First-principles data

HSE06 ΔSCF on r2SCAN+rVV10 geometries predicts that a C atom (bonded to 3 H and N; one of 4 alike) of intact adsorbed SiMe2(NMe2)2 on dehydrated amorphous SiO₂ surface exposing strained silicon atoms and bearing 1.4 free OH groups per square nanometer (coverage 0.69 per nm²) (remark: not checked against measurements; one small patch, and a learned potential made the glass; the surface is metastable, as it has a lower form) has a C 1s photoemission peak shift on the binding-energy scale, taking C coordinated to 3 H and one N in vapor-phase SiMe2(NMe2)2 as zero of 0.89 eV.